DFT results

threefold-coordinated Si with two O and one Si neighbours and an unpaired dangling bond, near the SiO₂/Si(110) interface, 1.4 Å into the amorphous SiO2 from interface 1, total charge 0, reaction: Si• + H2 → Si-H + H; RPBE + transition-state theory with a kT/h prefactor (remark: one path at one site in one model; the released atom ends up bonded, not free; the same calculation in HSE06 missed its lab check); log10 of the forward rate constant (s⁻¹) from the ZPE-corrected barrier at 125 °C: 1.4; log10 of the forward rate constant (s⁻¹) from the ZPE-corrected barrier at 400 °C: 6.3; decadic logarithm of the ZPVE-corrected rate constant of the reverse reaction in s⁻¹ at 125 °C: 2.5; decadic logarithm of the ZPVE-corrected rate constant of the reverse reaction in s⁻¹ at 400 °C: 7.0
a Si dangling bond (backed by three C) near the interface of SiO2 on the polar faces of 4H-SiC, 0.8 Å into the 4H-SiC from interface 1, the Si face, (0001), of 4H-SiC against SiO2, total charge 0, reaction: Si• + HF → Si-F + H; RPBE + transition-state theory with a kT/h prefactor (remark: one path at one site in one model; the released atom ends up bonded, not free; more than one step, with one saddle converged; not checked against measurements); log10 of the forward rate constant (s⁻¹) from the ZPE-corrected barrier at 125 °C: -2.2; log10 of the forward rate constant (s⁻¹) from the ZPE-corrected barrier at 400 °C: 4.2; decadic logarithm of the ZPVE-corrected rate constant of the reverse reaction in s⁻¹ at 125 °C: -17.8; decadic logarithm of the ZPVE-corrected rate constant of the reverse reaction in s⁻¹ at 400 °C: -5.0